Calculated properties

crystal, method, remark, harmonic Gibbs free energy of adsorption at 10 Pa and 200 °C [eV], harmonic Gibbs free energy of adsorption at 10 Pa and 300 °C [eV], harmonic Gibbs free energy of adsorption at 10 Pa and 400 °C [eV]
AlF3 adsorbed on the Ru (0001) facet, optB88-vdW//rev-vdW-DF2, the same calculation in rev-vdW-DF2 missed its lab check on binding energies, -0.35, -0.11, 0.14
MoO3 adsorbed on Mo(321), RPBE//rev-vdW-DF2, the same calculation in rev-vdW-DF2 missed its lab check on binding energies, -4.47, -4.19, -3.91